near-interface V_O–H defect in the m-HfO₂(001)/a-SiO₂ stack, 1.5 Å from interface 1 in m-HfO₂
functional: DFT-HSE06
remark: one site in one model; this method missed its lab check
a_iso (177Hf, atom with the most spin, q = 0): 50.3 MHz